DFT results

α-Al2O3 (space group R-3c), Ga on Al's site next to interstitial Cu, charge +3, spin 1, about C1 symmetry, nucleus: Al with 6 O at 1.80 to 1.99 Å and 1 Cu at 2.28 Å, 2.28 Å from the atom with the most spin | DD-PBE0 on HSE06 geometries (remark: the isotropic part lacks core polarization) | ²⁷Al Fermi contact coupling A_iso: -6.27 MHz | b(²⁷Al) = (A∥ − A_iso)/2: 0.63 MHz
wurtzite aluminum nitride, (Ca_{Al}–Sc_{Al}) defect complex, charge +1, spin 1, about Cs symmetry, nucleus: Al with 4 N at 1.85 to 1.91 Å, 1.91 Å from the atom with the most spin, mean of 2 alike | DD-PBE0 on HSE06 geometries (remark: the isotropic part lacks core polarization) | ²⁷Al Fermi contact coupling A_iso: -13.9 MHz | b(²⁷Al) = (A∥ − A_iso)/2: 0.38 MHz